Calculated properties

Rb₂N₂O₃S₃ (No. 6) / DFT (PBEsol) / formation enthalpy: -0.54 eV atom⁻¹
Si2SnC (P31m) / DFT (PBEsol) / cell volume per atom: 17.2 Å³/atom
rhombohedral FeLaO₃ / DFT (PBE) / ρ: 6.853 g/cc / mean nearest-neighbour (NN) spacing: 2.067 Å / a-axis length: 5.535 Å / c lattice constant: 13.30 Å / average distance from La to its 6 nearest neighbors: 2.603 Å; vs measured: FeLaO3 (perovskite, Pnma): density 6.631 g/cm³ (from unit-cell volume)
AlInYN₃ (No. 156), neutral aluminum interstitial (Alᵢ), 24 atoms per supercell, pure elements as reference / DFT (PBE) / energy of formation: 4.62 eV
MoWTi₂Si₄ (No. 25), antimony substituting for silicon (Sb_Si) (next to 2 Mo, 6 Si, 3 Ti and 1 W), 12.5% Sb substitution / DFT (r2SCAN) / density of states N(E) averaged over approximately E_F ± 0.4 eV: 0.486 states/eV per atom
(11-20)-oriented Zn₄CdS₃Te₂ surface (No. 160), d_slab = 6.2 Å / DFT (PBE) / surface energy per unit area: 0.23 J/m^2
MoW₃S₇Se (No. 156), antimony substituting for selenium (Sb_Se), 1 out of 4 / DFT (r2SCAN) (remark: doubtful: the moment doesn't fit the electron count, so bands are partly filled on this k-mesh) / net μ_spin per cell: 0.875 Bohr magnetons / largest atomic spin magnetic moment: 0.118 Bohr magnetons
(11-20)-oriented Al₂GaP₃ surface (No. 156), d_slab = 7.7 Å / HSE06@PBE / calculated bandgap energy: 2.03 eV
PtSrAs (No. 194), calcium substituting for strontium (Ca_Sr), 25% Ca substitution / TPSS (remark: doubtful) / density of states N(E) averaged over approximately E_F ± 0.4 eV: 0.530 states/eV per atom
ordered Mg₀.₅Zn₀.₅O (No. 166), antimony substituting for magnesium (Sb_Mg), in-plane biaxial strain of -1.6%, (0001) orientation (pseudocubic {111}), 1-in-7 substitution / PET-OMat-S (machine-learned potential) / substitution energy E_sub: 7.47 eV
Cd₈Se₄Te₃S (No. 160) / PET-OMAD-S (machine-learned potential) / formation enthalpy: -0.48 eV atom⁻¹
(11-20)-oriented ordered Ga₀.₅Al₀.₅N surface (No. 156), d_slab = 4.7 Å / PBE+D3(BJ) (remark: doubtful: it includes the strain energy of another functional's geometry) / surface energy per unit area: 2.44 J/m^2
NiFe₃S₄, two-dimensional (2D) nanosheet / DFT (LDA) (remark: doubtful) / electron work function: 4.79 eV
(11-20)-oriented Ga₃InAs₂Sb₂ surface (No. 156), d_slab = 4.3 Å / DFT (PBE) / surface energy per unit area: 0.27 J/m^2
Mg5In (P-62m) / DFT (PBE) / density of states N(E) averaged over approximately E_F ± 0.4 eV: 0.346 states/eV per atom
(100)-oriented Ag₂Mo₃ surface (No. 12), d_slab = 6.8 Å / rev-vdW-DF2 (remark: doubtful: it includes the strain energy of another functional's geometry) / surface energy per unit area: 2.99 J/m^2
(11-20)-oriented ordered Ga₀.₅Sc₀.₅N surface (No. 160), d_slab = 5.0 Å / DFT (LDA) / CBM depth below vacuum: 3.20 eV
(010)-oriented ordered Hf₀.₅Ti₀.₅N surface (No. 59), d_slab = 8.8 Å / WC (remark: doubtful: it includes the strain energy of another functional's geometry) / surface energy per unit area: 1.63 J/m^2
Au₂SiP₂ (No. 63) / DFT (PBE) / ρ: 7.963 g/cc / mean nearest-neighbour (NN) spacing: 2.317 Å / a-axis length: 3.156 Å / b: 11.35 Å / c lattice constant: 11.27 Å / average distance from Si to its 9 nearest neighbors: 3.210 Å
La2AgCuSi2 (P-6m2), Pb substituting for Ag, 1 in 4 / PBE+D3 / density of states N(E) averaged over approximately E_F ± 0.4 eV: 0.612 states/eV per atom
Zr₃Ge₃N₈ (No. 146), neutral nitrogen-site vacancy (V_N) (next to 1 Ge), 28 atoms per supercell, pure elements as reference / DFT (PBE) (remark: doubtful: it includes the strain energy of another functional's geometry) / energy of formation: 1.75 eV
SnGeO4 (Cmmm) / DFT (PBEsol) / formation enthalpy: -1.68 eV atom⁻¹
(110)-oriented Ge₂N₂O surface (No. 44), d_slab = 11.8 Å / PBE+rVV10L (remark: doubtful: it includes the strain energy of another functional's geometry) / surface energy per unit area: 1.62 J/m^2
Ag10Cu2Sn3Sb (Pm), neutral Ag vacancy (site 7 of 10), 32-atom cell / revPBE / density of states N(E) averaged over approximately E_F ± 0.4 eV: 0.288 states/eV per atom